BaTiO₃ (100) [P4mm] on a LaCuOSe (102) [P4/nmm] substrate by r2SCAN+rVV10 with HSE06 band edges → valence band offset (BaTiO₃ relative to LaCuOSe) -2.38 eV, conduction band offset (BaTiO₃ relative to LaCuOSe) -1.72 eV
CsPbCl₃ (100) [Pm-3m] on a CaHI (001) [P4/nmm] substrate by r2SCAN+rVV10 with HSE06 band edges → valence band offset (CsPbCl₃ relative to CaHI) 1.59 eV